Computed values

tetragonal CuGa<sub>2</sub>Ni in I-4m2, No. 119
functional: DFT-PBEsol
formation energy: -0.22 eV/atom

rhombohedral CaGa<sub>2</sub>Mg<sub>6</sub>Sr<sub>3</sub> in R3m, No. 160
functional: PET-OMat-S (machine-learned potential)
shear modulus (Hill average): 12.97 GPa
Young's modulus (Hill average): 33.06 GPa
highest zone-centre vibration of the computed cell: 290.9 cm⁻¹
energy of mixing from Ca2Mg3Ga and Sr2Mg3Ga in the R-3m structure: 1.547 meV/atom
Poisson's ratio (Hill average): 0.274
longitudinal speed of sound in a polycrystal: 3.809 km/s

K3RbAg2Sb2 in Pm
functional: HISS
theoretical smallest direct gap: 2.010 eV

cubic Pd<sub>7</sub>Zn in Fm-3m, No. 225
functional: DFT-r2SCAN
density of states within about 0.2 eV of the Fermi level: 1.351 states/eV per atom